Simulation summary

hydroxylated low-quartz SiO2(0001) with 9.7 geminal Si-OH per nm², etch step (*O)2SiF2 + HF(g) + NH3(g) → (*O)SiF3 + *OH + NH3(g) (HF breaking the Si-O back bond, with NH3 as the proton's relay), 1.44 nm² cell | ωB97M-V//r2SCAN+rVV10 with a CCSD(T) cluster correction (remark: r2SCAN+rVV10 missed its lab check on barriers; a barrierless path may exist; a higher saddle may lie on the way; the saddle covers only a later part of the step) | energy barrier from the adsorbed state: 1.04 eV | E_TS relative to the separated reactants: -0.24 eV
Si(111), with one F on each top Si atom, etch step Cl2(g) → Cl (on a further Si) + Cl (on a further Si), with the surface's Si-Si and Si-Si parted, and Si-F formed (the first reaction of Cl2 near the Si-Si back bond of (*Si)SiF3; once the site has reacted with 2 F2), 1.15 nm² cell | r2SCAN+rVV10 (remark: this method missed its lab check on barriers; an adsorbed atom starts beneath the surface; another bond may react more easily) | activation energy E_a with respect to the adsorbed reactant state: 1.07 eV | E_TS (relative to separated reactants): 0.85 eV | overall energy barrier (largest rise from any state to a later one): 1.07 eV
slab of Ge(111) whose top-layer atoms are each capped with one H, etch step (*Ge)Ge(OH)3 + H2O(g) → *GeH + Ge(OH)4(g) (H2O breaking the last Ge-Ge back bond; once the site has reacted with 2 H2O), 1.25 nm² cell | HSE06-D3(BJ)//r2SCAN+rVV10 (remark: r2SCAN+rVV10 missed its lab check on barriers) | activation energy E_a with respect to the adsorbed reactant state: 1.63 eV | E_TS (relative to separated reactants): 1.16 eV
β-phase Si3N4(0001) at coverages of 6.0 NH2 nm⁻² and 6.0 NH nm⁻², reaction N-GaMe2* + N2H4 → N-GaMe(NHNH2)* + CH4 (co-reactant's ligand exchange; following N-H* + GaMe3 → N-GaMe2* + CH4; the grafted Ga is bonded to one N and one NH2 of the surface), 1.50 nm² cell | rev-vdW-DF2//r2SCAN+rVV10 (remark: r2SCAN+rVV10 missed its lab check on barriers) | reaction barrier with respect to the adsorbed initial state: 1.46 eV | energy of the transition state with respect to the infinitely separated reactants: 0.92 eV | reverse reaction barrier, measured from an intermediate: 1.97 eV